LDA on r2SCAN+rVV10 geometries predicts that F in place of O at the 180° domain wall on (100) in tetragonal PbTiO3 (with a and b clamped to SrTiO3, charge +1, defect at (0.5, 0.5, 0) of the non-polar parent's cell, one defect per 65 Å² of wall, wall moving held flat) (remark: not checked against measurements; uncorrected for its images' field, which can attract the wall; may not be converged with the cell's length) has a barrier for the wall to step through the defect (easier direction) of 0.193 eV, a barrier for the wall to step through the defect (harder direction) of 0.194 eV, a highest overall climb for the wall to pass the defect (easier direction) of 0.516 eV and a highest overall climb for the wall to pass the defect (harder direction) of 0.516 eV.
PBE0-D3(BJ) gives the gas-phase reaction InMe2(dmp) + H2O → InMe2(OH) + NMe2Pr (dmp: 3-dimethylaminopropyl) (remark: not checked against measurements) a reaction enthalpy at 298 K of -1.5 kJ/mol and a reaction entropy at 298 K and 1 bar of 57 J/(mol K).
LAK on r2SCAN geometries predicts that an In atom (bonded to 5 O; to 6 O without the defect; 2.50 Å from the defect) at an O vacancy holding one H (charge +1; as H on metal; the missing O was bonded to 3 In and 1 Zn; nearest metals Zn at 1.8 Å, In at 2.2 Å, In at 2.3 Å, In at 2.5 Å and In at 3.6 Å) in In-Ga-Zn oxide (amorphous, 5:1:3 metal atomic ratio) (remark: such values missed their lab check, which had only other elements; a learned potential made the glass) has a quadrupole coupling C_Q of ¹¹⁵In of 179 MHz.
ωB97X-D3(BJ) gives the oxidative addition Pt(CH3)2(CO)2(g) + NH3(g) → PtH(CH3)2(NH2)(CO)2(g) an activation entropy at 298 K and 1 bar (from separated reactants, singlet path) of -150.4 J/(mol K) and a zero-point contribution to the activation enthalpy (from separated reactants, singlet path) of -4.0 kJ/mol.
HSE06-D3(BJ)//r2SCAN+rVV10 gives a neutral Al atom on Si's site in adsorbate-free 2×1-reconstructed Si(001) surface in a 4-dimer simulation cell (surface supercell of 1.18 nm²) (remark: r2SCAN+rVV10 missed its lab check; may include the trapping of the dopant's carrier) a segregation energy from the ninth atomic layer to the sixth atomic layer (negative if favourable) of -0.09 eV.
scalar-relativistic r2SCAN gives an isolated pair of neutral Ar and Hg atoms (lowest electronic state found, classical scattering by the repulsive part of the potential, Hg striking Ar at rest, by laboratory energy) (remark: not checked against measurements) a nuclear stopping cross section (at 602 eV) of 766 eV Å², a nuclear stopping cross section (at 1806 eV) of 1400 eV Å², a nuclear stopping cross section (at 6021 eV) of 2530 eV Å² and a nuclear stopping cross section (at 18064 eV) of 3920 eV Å².
r²SCAN predicts that Cl substituting for Al at the metastable form of the coincidence interface of IrAl(110) with O-terminated α-quartz SiO2(0001) (most stable site, solute coverage 1 atom per 1.27 nm², 10:6 coincidence cell, 0° rotation, SiO2 strained 1.4% and -0.6%) (remark: an idealized interface, with no sites tried inside the SiO2; the partner has distorted; the clean interface may be only metastable; the host has moments that may be an artifact) has a shortest Cl-Ir distance from the solute of 2.38 Å, a shortest Cl-O distance from the solute of 2.99 Å, a shortest Cl-Al distance from the solute of 3.09 Å, a shortest Cl-Si distance from the solute of 3.18 Å, a Bader charge of the Cl solute of -0.44 e and a Voronoi volume of the Cl solute of 21.0 Å³.
B2GP-PLYP-D3(BJ)//ωB97X-D3(BJ) predicts that the gas-phase dissociative ionization e⁻ + NEtMe2 → NMe2 + C2H5⁺ + 2 e⁻ (parent molecule: ethyldimethylamine) (remark: this method's mean absolute error is over its lab check's limit) has a thermochemical threshold energy at 0 K of 11.27 eV.